DFT results

amorphous mixed oxide of indium, gallium and zinc in the atomic proportions 1:4:1, Zn atom (neighbours O at 2.00, 2.01, 2.03, 2.08 and 2.31 Å; nearest metal Zn at 2.88 Å), defect-free quenched configuration #3 | r2SCAN ΔSCF (remark: not checked against measurements; a learned potential made the glass) | XPS chemical shift ΔE_b of the Zn 2p level relative to its mean in the defect-free film 0.08 eV
gas-phase ligand exchange Pt(MeCp)(CH3)3 + Zn(C2H5)2 → Pt(C2H5)(MeCp)(CH3)2 + Zn(C2H5)(CH3) | ωB97X-D3(BJ) | ΔS_rxn at 298 K and 1 bar -6.2 J/(mol K)
pristine W(110) slab, band of the symmetric W-O stretch of O bonded to C and two W (mixed with the Mo-C stretch of C bonded to Mo and O; 2 modes per cell) at the reacting site after the step Mo(CO)6 → Mo(CO)5* + CO*, cell area 1.1 nm² | rev-vdW-DF2 (remark: not checked against measurements; the product may have lower forms) | infrared intensity I_⊥ (per cell, field perpendicular to the surface plane) 1.5 km/mol
bare GaN(10-10), ordered monolayer of the carboxylic acid C19H38O2 (R-COOH → RCOO* + H*, R = octadecyl, H* on a surface anion), 2.43 molecules per nm², 2 per cell | r2SCAN+rVV10 on rev-vdW-DF2 geometries (remark: not checked against measurements) | monolayer formation energy per molecule from the uncoated substrate and the vapor (negative values favorable) -5.03 eV
the aqueous cleavage of the Si-N bond of Si(NH2)(OH)2-NH2 (a cluster model of silicon nitride) by HF with HCl, 3 further explicit waters, etchant at 1 mol/L, its parts already together, a second alternative to the lowest path found, associative path | PBE0-D3(BJ)/SMD//B3LYP-D4 (remark: this method missed its lab check; ωB97M-V's Si-N barriers are far below those from measured etch rates) | effective activation Gibbs energy at 25 °C (maximum rise above the lowest preceding minimum, reactants included) 51.8 kJ/mol
cyclo[CCH2CHCHCHCH2CH2CH] adsorbate on the Al/Cu-terminated (101) surface of the θ phase of CuAl2 | r2SCAN+rVV10//rev-vdW-DF2 (remark: the same calculation in rev-vdW-DF2 missed its lab check) | ΔE_form (ref. CH4(g) and H2(g)) 8.78 eV
first transition state in the aqueous cleavage of the Ge-O bond of Ge(OH)3-OSiH3 (a cluster model of SiGe's oxide) by acid hydrolysis with H3O⁺, 2 further explicit waters, etchant at 1 mol/L, associative path; at this point: Ge-O forms and H transfer | B3LYP-D4/C-PCM | d(Ge–O) for the bond to the leaving group 1.798 Å | magnitude of the imaginary frequency ν‡ 349 1/cm | length of the forming Ge–O bond 2.577 Å | attack angle relative to the bond to the leaving group 180 °
gallium(III) arsenide, Cu incorporated on the Ga sublattice adjacent to a Ga-on-As antisite defect (Cu(Ga)–Ga(As)), charge-state-specific ground-state geometry | DD-r2SCAN | relaxation volume in charge state -1 with the Fermi level at the valence band maximum -1.8 Å^3 | trace of the relaxation volume tensor for q = -1, E_F at the CBM -20.1 Å^3 | lower bound over defect orientations of the formation energy change per unit tensile biaxial strain in the (001) plane, charge -1, Fermi level at VBM -16 meV/% | max. slope of formation energy vs. (001) biaxial tensile strain across orientational variants of the defect, q = -1, E_F = VBM 23 meV/% | lowest slope of formation energy vs. tensile strain among defect orientations, uniaxial stress along [110], charge -1, Fermi level at the valence band maximum -67 meV/% | max ∂E_form/∂ε for [110] uniaxial stress, tension positive, maximum taken over orientations, charge state q = -1, ε_F = VBM 52 meV/%
tetragonal (P42/nmc) HfO2 with Gd on 6.25% of the cation sites and compensating vacancies on 1.56% of the O sites, clamped to the polar phase's (001) plane at +3% biaxial strain, in its own lowest orientation, one quasi-random Hf30Gd2O63 cell | HSE06 on r2SCAN+rVV10 geometries (remark: the same calculation in r2SCAN+rVV10 missed its lab check; the tetragonal cell is distorted, and is tetragonal only on average) | ΔE relative to the polar Pca2_1 film -17.7 meV per formula unit
adsorbed AlH(CH3) on the mixed Al/Ni-terminated (110) surface of NiAl with an ethylcyclopentadienyl (EtCp) precoverage of 3.0 per nm², surface cell area 1.64 nm² | RPBE//rev-vdW-DF2 (remark: the same calculation in rev-vdW-DF2 missed its lab check on clean surfaces; an adsorbed state may be short-lived; the clean surface's cell may differ in width) | ΔE_ads relative to the clean surface (positive = weaker adsorption) 0.55 eV
N on O's site near the interface of amorphous HfO2 on amorphous InGaZn4O7, 4.0 Å into the amorphous InGaZn4O7 from interface 2, at a site bonded to 1 Ga + 2 Zn | HISS (remark: one site in one model; a metastable level in HSE06; not converged with the cell's size; the same calculation in HSE06 missed its lab check) | Fermi level above the amorphous InGaZn4O7 VBM at which charge states +3 and +2 have equal formation energy 1.25 eV
clean SnO2(110) (rutile), band of the Sn-O stretch of O bonded to Hf and two Sn (mixed with the skeletal bend at Hf bonded to three Cl and three O; skeletal bend at Sn bonded to six O; one mode per cell) at the reacting site after the step HfCl4 → HfCl3* + Cl*, cell area 1.3 nm² | GGA-PBEsol (remark: such values missed their lab check in r2SCAN+rVV10; the product may have lower forms; less sure, as it couples to atoms that were held) | wave number (harmonic) 458 1/cm